TlFeF6 (space group R-3)
functional: DFT-HSE06
atomic volume: 15 Å3/atom

Ba₂SnS₃F₂ (space group Pnma)
functional: DFT-HSE06
calculated energy gap: 3.5 eV
experimental value: Ba2SnS3F2 (orthorhombic): band gap 3.21 eV (powder)

SrIn₄ (space group C2/m)
functional: DFT-r2SCAN
atomic volume: 28 Å3/atom

Sc5As2 (space group C2/c), (20-1) surface
functional: DFT-r2SCAN
E_vac − E_F: 3.4 eV

ordered ZnSe₀.₂S₀.₈ (space group I4̄m2)
functional: HSE06, with r²SCAN's spin-orbit correction
calculated energy gap of the photodiode's absorbing layer: 2.89 eV

RbSb5S8 (space group Cm)
functional: HSE06 with spin-orbit coupling where it matters, averaged at 300 K, over all directions
average hole effective mass (HSE06): 1.23 m0

K₃SrNb₄O₁₂ (space group Im3̄m)
functional: DFT-r2SCAN
signed spin polarisation of the current (majority +, minority −): 0.00 %
ħω_p (minimum over directions): 2.94 eV
largest principal plasma frequency: 2.94 eV
resistivity scaling figure of merit ρ_0 × λ: 30.2 10⁻¹⁶ Ω m²
ρλ along the best axis: 30.2 10⁻¹⁶ Ω m²
resistivity scaling figure of merit ρ_0 × λ (worst axis): 30.2 10⁻¹⁶ Ω m²

Cd2Ge2AsP3 (space group C2), (310) surface
functional: DFT-r2SCAN
remark: may be polar
surface energy γ: 0.8 J m⁻²

SrNiAs2 (space group Cmcm)
functional: r²SCAN, from the Fermi surface
mean intraband plasma frequency: 3.81 eV

Lu₃Ga₅O₁₂ garnet
functional: r²SCAN, without spin-orbit coupling, over all directions
electron band mass: 0.33 m0

Sn₂Te₃ (space group Pnma), (101) face
functional: DFT-r2SCAN
surface energy γ: 0.1 J m⁻²

ZrTa₂B₄ (space group Immm)
functional: the Boltzmann equation for a metal (r²SCAN, scaled by Ziman's formula, with PBEsol's spin-orbit correction)
electrical resistivity due to phonon scattering at 77 K in the Ziman approximation, using r2SCAN with any correction for spin-orbit interaction: 1.06 μΩ·cm

Ge(SeO₃)₂ (space group P2₁/c)
functional: DFT-r2SCAN
atomic volume: 14 Å3/atom

NdGaSb2 (space group I-42d)
functional: r²SCAN+rVV10
mean free path above which phonons carry half of the heat at 300 K (Boltzmann transport, r²SCAN): 21.9 nm
4-phonon to total scattering rate ratio for heat-carrying modes (phonon BTE, r2SCAN, 300 K): 9.0 %

AgPtO₂ (space group P2/m)
functional: DFT-HSE06
calculated energy gap: 1.9 eV

RhSbAs (space group P21/c)
functional: DFT-HSE06
calculated energy gap: 0.6 eV
experimental value: band gap 0.4 eV (ceramic, 300 to 500 K, thermal gap, approximate, resistivity vs temperature)

Tl₂PdF₆ (space group Fm3̄m)
functional: DFT-HSE06
calculated energy gap: 2.8 eV

cobalt antimony sulfide (space group P2₁3), (211) face, spin-unpolarized
functional: DFT-r2SCAN
remark: may be polar
surface energy γ: 1.2 J m⁻²

ZnScGaO4 (space group R3m)
functional: DFT-r2SCAN
ε_∞: 4.04
minimum optical phonon frequency at q = 0: 105 cm-1
highest optical phonon frequency for q → 0 including the nonanalytic term: 696 cm-1
average frequency of the IR-active modes: 280 cm-1

ordered Ge₀.₇₅Si₀.₂₅O₂ (space group P3₂21), (202̄1) face
functional: DFT-r2SCAN
surface energy γ: 1.3 J m⁻²

GaAl₂C (space group P6₃/mmc), start: PBEsol
functional: G₀W₀@PBEsol
excited-electron lifetime at 2 eV from one-shot GW on top of PBEsol: 16.1 fs
electron IMFP at 2 eV from PBEsol-based G0W0: 18.0 nm
G0W0/PBEsol hot-hole lifetime at 2 eV: 7.4 fs
inelastic mean free path λ_h for holes at 2 eV from one-shot GW with a PBEsol starting point: 5.5 nm
electron IMFP at 5 eV from PBEsol-based G0W0: 2.7 nm

Pt₂CuAl (space group P4/mmm)
functional: Meep, on r²SCAN
wire-grid PER at 365 nm: 25.7 dB
transmission of the wire grid at 365 nm: 66 %

Hf₃Al₃C₅ (space group P6₃/mmc)
functional: r²SCAN, intrinsic part, bands filled at 300 K
σ_SH (r2SCAN, spin ∥ spin current): 3 ħ/e S/cm
r2SCAN SHC: -50 ħ/e S/cm

PbSb₂Te₄ (space group R3̄m)
functional: DFT-HSE06
calculated energy gap: 0.4 eV